Calculated properties

At the r2SCAN+rVV10 level, the reaction Mo(CO)6 → Mo(CO)5* + CO at a full inhibitor layer of benzotriazole (bound by benzotriazole + OH* → C6H4N3* + H2O; 3.6 per nm²), less one molecule per cell, on amorphous Al2O3 with 7.2 OH per nm² (1.11 nm² cell) (remark: not checked against measurements; one patch of a glass that a learned potential made; the slab has a lower form) shows a transition-state energy relative to the separated reactants of 0.65 eV, a reaction barrier from the adsorbed state of 1.48 eV, an E(adsorbed products) − E(separated reactants) of 0.62 eV and a ΔE_rxn (separated reactants → separated products) of 0.68 eV.
According to rev-vdW-DF2//r2SCAN+rVV10, the reaction Ru(dmbd)(CO)3 → Ru(dmbd)(CO)2* + CO (Ru(dmbd)(CO)3 = tricarbonyl(2,3-dimethylbutadiene)ruthenium) at a full inhibitor layer of acetic acid (bound by AcOH + OH* → C2H3O2* + H2O; 3.4 per nm²), less one molecule per cell, on a-SiO2 with an OH site density of 4.1 sites/nm² (slab cell with a surface area of 1.45 nm²) (remark: not checked against measurements; one patch of a glass that a learned potential made; the slab has a lower form) has a transition-state energy relative to the separated reactants of 1.13 eV, a reaction barrier from the adsorbed state of 1.78 eV, an E(adsorbed products) − E(separated reactants) of 1.09 eV and a ΔE_rxn (separated reactants → separated products) of 1.27 eV.
According to rev-vdW-DF2//r2SCAN+rVV10, the reaction [C4H6O]H* + RuO4 → [C4H6O]ORuO2(OH)* at a full inhibitor layer of butanal (bound by butanal → C4H7O* + ½ H2; 3.8 per nm²) on pristine Ru(0001) (slab cell with a surface area of 1.57 nm²) (remark: not checked against measurements; its electronic state is in doubt) has a transition-state energy relative to the separated reactants of -0.36 eV.
According to optB88-vdW//r2SCAN+rVV10, the reaction [C6H4N3]* + Ru(EtCp)2 → EtCp* + [C6H4N3]Ru(EtCp)* (Ru(EtCp)2 = bis(ethylcyclopentadienyl)ruthenium) at a full inhibitor layer of benzotriazole (bound by benzotriazole → C6H4N3* + ½ H2; 5.0 per nm²), less one molecule per cell, on bare TiN(100) slab (slab cell with a surface area of 1.78 nm²) (remark: not checked against measurements; from a constrained structure, not a true saddle) has a transition-state energy relative to the separated reactants of 8.58 eV and a reaction barrier from the adsorbed state of 9.41 eV.
At the HSE06-D3(BJ)//r2SCAN+rVV10 level, the reaction O-[C5H13O2Si]* + Hf(NMe2)4 → O-Hf(NMe2)3* + [C5H13O2Si]NMe2 (Hf(NMe2)4 = tetrakis(dimethylamido)hafnium) at a full inhibitor layer of trimethoxy(propyl)silane (bound by Si(nPr)(OMe)3 + H* → SiC5H13O2* + CH4O; 2.0 per nm²) on amorphous WO3, OH coverage 4.1 nm⁻² (native WOx model) (slab cell with a surface area of 1.46 nm²) (remark: not checked against measurements; from a constrained structure, not a true saddle; its electronic state is in doubt; one patch of a glass that a learned potential made) shows a transition-state energy relative to the separated reactants of 1.79 eV and a reaction barrier from the adsorbed state of 2.41 eV.
At the optB88-vdW//r2SCAN+rVV10 level, the reaction MoCl5 → MoCl4* + Cl* at a full inhibitor layer of pyrrole (bound by pyrrole → C4H4N* + ½ H2; 4.7 per nm²) on pristine W(110) (slab cell with a surface area of 1.48 nm²) (remark: not checked against measurements; from a constrained structure, not a true saddle; the top may be a constrained point on the way into the layer) shows a transition-state energy relative to the separated reactants of -0.38 eV and an increase in TS energy caused by the inhibitor, relative to the uninhibited surface, each at its best site of 5.61 eV.
According to ωB97M-V//r2SCAN+rVV10, the reaction N-H* + Hf(NMe2)4 → N-Hf(NMe2)3* + HNMe2 (Hf(NMe2)4 = tetrakis(dimethylamido)hafnium) on a-Si3N4 slab terminated by NH2 (4.3 nm⁻²) and NH (4.3 nm⁻²) (slab cell with a surface area of 1.16 nm²) (remark: r2SCAN+rVV10 missed its lab check on barriers; crowded by its periodic images; its edge-sharing tetrahedra may be unusually reactive; one patch of a glass that a learned potential made; the slab has a lower form) has a transition-state energy relative to the separated reactants of -0.99 eV.
According to optB88-vdW//r2SCAN+rVV10, the reaction Hf(NMe2)4 → C8H23HfN4* + H* (by C-H scission; Hf(NMe2)4 = tetrakis(dimethylamido)hafnium) at a full inhibitor layer of butylphosphonic acid (bound by BuPO3H2 → PC4H10O3* + ½ H2; 5.9 per nm²) on pristine Mo(110) (slab cell with a surface area of 1.54 nm²) (remark: not checked against measurements; a surface atom is drawn up, over an unknown barrier; from a constrained structure, not a true saddle; its electronic state is in doubt; the inhibitors move aside, over an unknown barrier) has a transition-state energy relative to the separated reactants of 9.20 eV, a reaction barrier from the adsorbed state of 9.94 eV and an increase in TS energy caused by the inhibitor, relative to the uninhibited surface, each at its best site of 11.97 eV.
At the r2SCAN on r2SCAN+rVV10 geometries level, the reaction Si-O + NH3 → Si-NH2 + H-O of one molecule with one Si-O bond in Si28B6P4O75 glass (a borophosphosilicate with Si, B and P in the atomic proportions 14:3:2) (at one 1.66 Å bond selected for a low transition-state energy, attacked Si coordinated by 4 O, leaving O by 1 P and 1 Si, Si–O–P angle 123°) (remark: barely checked against measurements; the glass is a bond-switching model; other bonds change too; probably about 0.2 eV too low, to judge by coupled cluster on molecules; includes a lasting rearrangement of the glass) shows a TS energy (relative to the isolated molecule and bare glass) of 0.44 eV.
According to r2SCAN+rVV10, the reaction Hf(NMe2)4 → C8H23HfN4* + H* (by C-H scission; Hf(NMe2)4 = tetrakis(dimethylamido)hafnium) at a full inhibitor layer of butanal (bound by butanal → C4H7O* + H*; 3.8 per nm²), less one molecule per cell, on bare C54-phase TiSi2(001) (slab cell with a surface area of 1.57 nm²) (remark: not checked against measurements; the inhibitors move aside, over an unknown barrier; the slab has a lower form) has a transition-state energy relative to the separated reactants of 0.26 eV, a reaction barrier from the adsorbed state of 1.28 eV and an increase in TS energy caused by the inhibitor, relative to the uninhibited surface, each at its best site of 2.72 eV.
At the rev-vdW-DF2//r2SCAN+rVV10 level, the reaction RuO4 → RuO3* + O* at a full inhibitor layer of HCOOH (bound by HCOOH → CHO2* + ½ H2; 6.7 per nm²) on bare Cu(111) (1.48 nm² cell) (remark: not checked against measurements; a surface atom is drawn up, over an unknown barrier; an unconfirmed saddle; the inhibitors move aside, over an unknown barrier) shows a transition-state energy relative to the separated reactants of 0.27 eV, a reaction barrier from the adsorbed state of 1.18 eV and an increase in TS energy caused by the inhibitor, relative to the uninhibited surface, each at its best site of 2.07 eV.
According to rev-vdW-DF2 on r2SCAN+rVV10 geometries, the reaction Si-C + HF → Si-F + H-C of one molecule with one Si-C bond in hydrogenated amorphous silicon carbon nitride (SiCN:H) with 39 at.% H (model composition Si36N22C28H54) (one site chosen for a low-lying product: 1.89 Å bond, attacked Si with 1 H, 1 N and 2 C neighbors, leaving C with 1 H and 3 Si neighbors, angles to the bond 90°, 110° and 146°) (remark: barely checked against measurements; the glass is a bond-switching model; probably about 0.2 eV too low, to judge by coupled cluster on molecules) has a TS energy (relative to the isolated molecule and bare glass) of 0.59 eV and an E_a (from the molecule's lowest state next to the bond) of 0.91 eV.
According to rev-vdW-DF2//r2SCAN+rVV10, the reaction [C3H7O]* + HfCp(NMe2)3 → NMe2* + [C3H7O]Hf(C5H5)(NMe2)2 (HfCp(NMe2)3 = (cyclopentadienyl)tris(dimethylamido)hafnium) at a full inhibitor layer of isopropanol (bound by iPrOH + OH* → C3H7O* + H2O; 5.0 per nm²), less one molecule per cell, on a-HfO2 with an OH site density of 6.7 sites/nm² (slab cell with a surface area of 1.19 nm²) (remark: not checked against measurements; from a constrained structure, not a true saddle; one patch of a glass that a learned potential made) has a transition-state energy relative to the separated reactants of 3.75 eV and a reaction barrier from the adsorbed state of 4.38 eV.
At the r2SCAN on r2SCAN+rVV10 geometries level, the reaction Si-N + H2O → Si-OH + H-N of one molecule with one Si-N bond in Si44N62H26 model of a-SiN:H with 20% hydrogen content (scission of a representative 1.71 Å bond, with 4 N around the attacked silicon and 3 Si around the leaving nitrogen, whose other bonds lie 111° and 131° from it) (remark: barely checked against measurements; the glass is a bond-switching model; other bonds change too; probably about 0.2 eV too low, to judge by coupled cluster on molecules; the attacked bond doesn't fully break) shows a TS energy (relative to the isolated molecule and bare glass) of 2.18 eV and an E_a (from the molecule's lowest state next to the bond) of 1.53 eV.
At the r2SCAN on r2SCAN+rVV10 geometries level, the reaction Al-O + H2O → Al-OH + H-O of one molecule with one Al-O bond in amorphous phase of Al2SiO5 (average of 3 typical bonds) (remark: barely checked against measurements; a learned potential made the glass; probably about 0.2 eV too low, to judge by coupled cluster on molecules; the search is unsure in glasses with a metal; at some sites the attacked bond doesn't fully break) shows a TS energy (relative to the isolated molecule and bare glass) of 1.88 eV.